Calculated properties

tetragonal AsNbZr (space group I4/mmm), (001) plane strained biaxially by +1.6%
functional: PET-OMAD-S (machine-learned potential)
volume: 18.3 Å³ per atom

trigonal GeS<sub>2</sub>Y<sub>3</sub> (space group P-3m1)
functional: r2SCAN+D3(BJ)-ATM+SOC
energy of formation: -1.97 eV per atom

Ga2SbTe3Se (space group Cm)
functional: HSE06
energy of formation: -0.25 eV per atom

orthorhombic AlAs<sub>3</sub>In<sub>3</sub>Sb (space group Pmm2)
functional: HSE06
volume: 28.4 Å³ per atom

tetragonal BaCa<sub>4</sub>Cd (space group P4/mmm), (001) plane strained biaxially by -1.5%
functional: HSE06
lowest optical phonon at the zone centre (negative if imaginary): 38.12 cm⁻¹

tetragonal KO<sub>2</sub>Sc (space group P4/nmm)
functional: PBEsol
energy of formation: -2.79 eV per atom

tetragonal SeSiTh (space group I4/mmm), applied [110]–[001] shear of +1.5%
functional: HSE12s
density of states within about 0.2 eV of the Fermi level: 0.083 states/eV per atom
energy relative to the unstrained cell: 1.051 meV/atom
shear stress: 0.961 GPa

orthorhombic Au<sub>2</sub>NaPSe<sub>4</sub> (space group I222), pressurized to 1.5 GPa
functional: HISS
volume: 24.9 Å³ per atom

tetragonal GeInPt<sub>6</sub> (space group P4/mmm)
functional: r²SCAN
volume: 15.7 Å³ per atom

rhombohedral Hg<sub>7</sub>S<sub>2</sub>Se<sub>2</sub>Te<sub>3</sub> (space group R3m)
functional: PET-OMat-S (machine-learned potential)
shear modulus (Hill average): 13.86 GPa
Young's modulus (Hill average): 37.05 GPa
elastic constant C11: 60.58 GPa
elastic constant C12: 26.80 GPa
elastic constant C13: 24.65 GPa
elastic constant C33: 66.79 GPa

orthorhombic Hg<sub>2</sub>SeTe (space group Pmn2<sub>1</sub>)
functional: LDA
highest zone-centre vibration of the computed cell: 176.1 cm⁻¹
energy of mixing from HgSe and HgTe in the Pnma structure: 9.561 meV/atom

orthorhombic Se<sub>4</sub>Sn<sub>3</sub> (space group Pbam)
functional: HISS
remark: doubtful: it relaxed to a cell whose proportions differ from the given one's by over 8%
bulk modulus: 22 GPa

triclinic In<sub>2</sub>O<sub>11</sub>Si<sub>4</sub> (space group P-1)
functional: r2SCAN+rVV10
volume: 14.6 Å³ per atom

InPS (space group P21/m)
functional: r²SCAN
lowest optical phonon at the zone centre (negative if imaginary): 40.80 cm⁻¹

InGa3NAs3 (space group Pm), +2% biaxial strain in the (010) plane
functional: LDA
volume: 20.6 Å³ per atom

tetragonal Cu<sub>4</sub>Ru (space group I4/mmm)
functional: SG4
density of states within about 0.2 eV of the Fermi level: 0.680 states/eV per atom